DFT results

compound & space group & system & functional & remark & vacuum work function [eV] \\
\hline
V7Rh & I4/mmm & (100) surface, 4.2 Å film & r2SCAN+SOC & - & 4.63 \\
BaThSb$_2$(11-20) surface & R-3m & slab thickness = 6.9 Å & r²SCAN & - & 3.37 \\
PtPd$_2$Te$_6$(10-11) surface & R-3 & slab thickness = 11.3 Å & r²SCAN & - & 4.92 \\
Mn$_2$NiAl$_3$(110) surface & P4/mmm & slab thickness = 5.9 Å & HSE06 & - & 4.55 \\
MnCo$_4$Ni$_8$(100) surface & C2/m & slab thickness = 11.7 Å & HSE06 & - & 4.04 \\
Ba$_2$Au$_2$Sn(100) surface & Immm & slab thickness = 9.5 Å & GGA-PBEsol & - & 2.87 \\
PtAu$_3$(11-20) surface & R-3m & slab thickness = 5.7 Å & LDA & - & 5.34 \\
AuGa & Pnma & (100) surface, 9.1 Å film & GGA-PBEsol & - & 4.37 \\
LaRuCoB2 & I-4m2 & (100) surface, 11.3 Å film & BEEF-vdW & - & 4.27 \\
Ti2W3 & R-3m & (0001) surface, 13.7 Å film & r²SCAN & - & 3.49 \\
MgRuCoSi(110) surface & F-43m & slab thickness = 8.2 Å & BEEF-vdW & - & 4.38 \\
Fe4Co3 & I4/mmm & (100) surface, 5.6 Å film & r²SCAN & - & 3.87 \\
Ti$_2$NbSn(001) surface & Cmcm & slab thickness = 9.4 Å & MS-B86bl & - & 4.18 \\
Ni6Ga8Al & R-3 & (0001) surface, 9.7 Å film & r²SCAN & - & 4.45 \\
BaPd2InAl & P4/nmm & (100) surface, 4.6 Å film & WC & - & 1.63 \\
RhCo$_2$Pt(100) surface & I-4m2 & slab thickness = 7.4 Å & r2SCAN+rVV10 & - & 4.78 \\
dihafnium silicide (Hf$_2$Si) & - & (100) surface slab, thickness of about 10 Å, with substitution of the outermost Hf by Zr & GGA-PBEsol & - & 2.89 \\
Ag$_3$Te(0001) surface & P6$_3$/mmc & slab thickness = 7.1 Å & LDA & - & 4.58 \\
TiIrO$_4$(110) surface & I4$_1$md & slab thickness = 9.3 Å & GGA-PBEsol & - & 6.56 \\
SrMgZn(11-20) surface & P-6m2 & slab thickness = 12.0 Å & r²SCAN & - & 3.03 \\
Cr$_2$Mn(0001) surface & P-3m1 & slab thickness = 12.2 Å & r2SCAN+rVV10 & doubtful & 4.16 \\
Z-phase TaCrN(100) surface & - & slab thickness = 4.5 Å & GGA-PBEsol & doubtful & 4.27 \\
Hf$_3$RhCo$_2$Al$_3$(10-10) surface & P-62m & slab thickness = 5.9 Å & r2SCAN+rVV10 & - & 3.78 \\
SrSi2-type barium disilicide(001) surface & - & slab thickness = 5.0 Å & GGA-PBEsol & - & 3.13 \\